First-principles data

A neutral Au-on-Hf antisite in ordered Hf0.5Zr0.5Au (space group #99) (simulation box of 32 atoms) was studied in vdW-DF3-opt2, where its density of states within about 0.4 eV of the Fermi energy equals 0.602 states/eV per atom.
Within DFT-HSE06, a neutral Mg vacancy defect (site 2 of 5) in CaMg14Zr (space group #123) (32-atom simulation cell, with respect to the elemental phases) (remark: doubtful: it includes the strain energy of another functional's geometry) is found to have a defect formation enthalpy ΔHf of 0.81 eV.
The (001) surface plane of CdGe2O6Sn (space group #15) (7.9 Å thick film) was studied in DFT (LDA) (remark: doubtful: it includes the strain energy of another functional's geometry), where its surface energy equals 1.02 J m-2.
Within r2SCAN+D3(BJ)-ATM, the (001) surface plane of BaCuGa2 (space group #63) (7.1 Å thick film) is found to have an E_vac − EF of 3.42 eV.
Within r2SCAN0, Bi2InO6Sc (space group #146) is found to have a calculated largest energy gap near the Fermi level of 5.384 eV and a calculated gap between the highest occupied and lowest unoccupied levels of 5.384 eV.
The (100) surface of Ti5In2Sb (space group I4/mmm) (10.4 Å film) was studied in DFT-HSE06 (remark: doubtful: it includes the strain energy of another functional's geometry), where its surface energy equals 1.53 J m-2.
The (100) surface plane of MoNb6Ru (space group #139) (11.3 Å thick film) was studied in DFT-HSE06, where its density of states within about 0.2 eV of the Fermi energy equals 0.706 states/eV per atom.
Within DFT-PBEsol, an I-for-Te substitution in As3Sc4Te (space group #65) (substitution level 1/4) is found to have an energy of substitution of 0.58 eV.
In6AlGaSb8 (space group Amm2) was studied in SevenNet-l3i5+D3(BJ) (machine-learned potential), where its longitudinal sound velocity vl (polycrystalline) equals 3.340 km s⁻¹, its S-wave velocity of the polycrystalline material equals 1.547 km s⁻¹ and its elastic Debye temperature θD equals 161.2 K.
Within DFT-HSE06, the (11-20) surface plane of HfLa2MgO6 (space group #148) (5.7 Å thick film) is found to have a calculated energy band gap of 4.87 eV.
Within DFT-r2SCAN, CSi8Sn (space group #8) is found to have an a-axis lattice constant of 19.77 Å, a b-axis lattice constant of 3.744 Å, a length of lattice vector c of 5.347 Å, a ρ_calc of 3.093 g/cm³, an average nearest-neighbor distance ⟨dNN⟩ of 2.216 Å and a conventional unit cell angle β of 105.4 °.
Within r2SCAN+D3(BJ)-ATM, the (11-20) surface plane of CdIn4SSb4 (space group #160) (9.1 Å thick film) is found to have a surface energy of 0.46 J m-2.
Within v2-sregTM, Mo2Nb2Si10Ta (space group #69) is found to have a density of states within about 0.4 eV of the Fermi energy of 0.284 states/eV per atom.
A (110) film of Mg2ZrTi (about 8 Å thick) was studied in DFT (LDA), where its density of states within about 0.2 eV of the Fermi energy equals 1.207 states/eV per atom.
The (100) surface plane of GeInMg2Sr (space group #107) (4.5 Å thick film) was studied in DFT-r2SCAN, where its density of states within about 0.2 eV of the Fermi energy equals 0.533 states/eV per atom.
Within DFT-r2SCAN, a neutral O vacancy defect in Ba5Bi2O2 (space group #123) (simulation box of 36 atoms) (remark: doubtful: the moment doesn't fit the electron count, so bands are partly filled on this k-mesh) is found to have a calculated largest energy gap near the Fermi level of 0.218 eV and a calculated gap between the highest occupied and lowest unoccupied levels of 0.000 eV.
A neutral I-on-Pb antisite in CsI3Pb (space group #63) (30-atom simulation cell, with respect to the elemental phases) was studied in DFT-PBEsol (remark: doubtful: the cell, or its vacuum, may be too small for this result), where its defect formation enthalpy ΔHf equals 2.32 eV.
Within DFT-PBEsol, the (100) surface plane of ordered Ga0.2Al0.8Sb (space group #119) (4.4 Å thick film) is found to have a surface energy of 0.53 J m-2.
The (110) surface of Cs2TcBr6 (space group Fm-3m) (14.8 Å film) was studied in SCAN+rVV10 (remark: doubtful: it includes the strain energy of another functional's geometry), where its surface energy equals 0.20 J m-2.
Within DFT-PBEsol, an Au-for-Pd substitution (site 2 of 3) in As3Ba2Pd4Zn (space group #115) (substitution level 1/16) is found to have a density of states within about 0.4 eV of the Fermi energy of 0.479 states/eV per atom.
Within DFT-r2SCAN, a Cu-for-Ga substitution in hexagonal GaInO3 (substitution level 1/6) is found to have an a-axis lattice constant of 3.349 Å, a length of lattice vector c of 11.90 Å, a mean dopant–neighbour distance over the 5 closest atoms of 1.942 Å and an atomic volume change ΔΩ/Ω0 of -0.231 %.
Sn substituting for Pt in VPt3 (space group Pm-3m) (1 in 24) was studied in optPBE-vdW (remark: doubtful: it includes the strain energy of another functional's geometry), where its energy of substitution equals 0.54 eV.
The (010) surface of Ag2AsSe3 (space group Imm2) (18.0 Å film) was studied in SG4, where its density of states within about 0.2 eV of the Fermi energy equals 0.435 states/eV per atom.
Within DFT (LDA), the (10-10) surface plane of In2NTi6 (space group #164) (15.3 Å thick film) (remark: doubtful: it includes the strain energy of another functional's geometry) is found to have a surface energy of 1.89 J m-2.
A neutral Al vacancy (site 3 of 3) in Ga3Al3As2Sb4 (space group Pm) (24-atom cell, from the pure elements) was studied in optB88-vdW (remark: doubtful: it includes the strain energy of another functional's geometry), where its defect formation enthalpy ΔHf equals 2.17 eV.
Within PBEsol+DMFT, FePb2 (space group I4/mcm) is found to have a largest persistent d-electron local moment in the paramagnet of 2.430 μ_B and a largest equal-time local magnetic moment of any d shell of 2.659 μ_B.
GeS (space group #63) was studied in HSE06+D3(BJ), where its calculated energy band gap equals 0.53 eV. Experiment gives GeS (Pnma) a band gap of 1.8 eV (300 K).
A Mn-for-Ta substitution in AuHf2Ta (space group #123) (substitution level 1/8) was studied in r2SCAN+rVV10 (remark: doubtful: a missing or small moment may come from starting with too little spin, or none), where its energy of substitution equals 0.23 eV.
Within vdW-DF, Cr3Fe2Ir4 (space group #71) (remark: not the ground state; doubtful) is found to have a net spin moment of 0.63 μB/atom.
Within DFT-PBEsol, a neutral H interstitial in Sc3Si5 (space group P31m) (24-atom cell, Sc-rich) is found to have a defect formation enthalpy ΔHf of 0.09 eV.
A neutral Sn vacancy defect (site 2 of 2) in Pb3S4SeSn2 (space group #44) (simulation box of 30 atoms) was studied in AM05, where its calculated gap between the highest occupied and lowest unoccupied levels equals 0.061 eV.
A S-for-O substitution (site 3 of 4) in Ag2AsCuO4 (space group #1) (substitution level 1/16) was studied in MACE-MPA-0 (machine-learned potential), where its energy of substitution equals 1.44 eV.